First-principles data

We ran AM05 on rhombohedral Hf3ZrC2 (R-3m, #166) and found that its density of states within about 0.4 eV of the Fermi energy is 0.536 states/eV per atom.

When Sc3Ag3VSe8 (R-3m) is calculated with PBEsol+SOC, the density of states within about 0.4 eV of the Fermi energy is 0.376 states/eV per atom, the max. atomic spin moment m_s is 1.377 μ_B and the largest absolute orbital contribution to an atom's magnetic moment is 0.045 μ_B.

We ran DFT-LDA on triclinic InAlBSb3 (P1, #1) (Cm chemical order, 71% hetero-pairs) and found that its density of states within about 0.4 eV of the Fermi energy is 0.057 states/eV per atom.

We ran OFR2 on tetragonal HfTiZr2Ta4Ge4 (P4mm, #99) (under uniaxial strain of +2% in the [100] direction, other dimensions fixed) and found that its density of states within about 0.4 eV of the Fermi energy is 0.546 states/eV per atom.